Within PET-OMat-S (machine-learned potential), InNb15 [Pm-3m] is found to have a lowest optical phonon at the zone centre (negative if imaginary) of 88.09 cm⁻¹.

Within PET-MAD-S 1.6 (machine-learned potential), Sn2Ca3GeF18 [R32] is found to have a volume of 14.6 Å³ per atom.

ordered Au3In0.5Al0.5 [P4/mmm] was studied in r2SCAN+SOC, where its density of states within about 0.2 eV of the Fermi level equals 0.303 states/eV per atom.

Within r2SCAN+D3(BJ), SnReS3Se [C2/m] is found to have a density of states within about 0.4 eV of the Fermi level of 0.212 states/eV per atom.